Simulation summary

Si(111) terminated with one H per outermost Si atom, etch step (*Si)SiCl3 + H(g) → *Si• + SiHCl3(g) (H• breaking the last Si-Si back bond), 1.15 nm² cell | rev-vdW-DF2//r²SCAN+rVV10 (remark: r2SCAN+rVV10 missed its lab check on barriers; no saddle was found; semilocal DFT tends to lower or remove radicals' barriers) | overall activation energy with desorption included, taken as the largest climb from any state to a later one 0.31 eV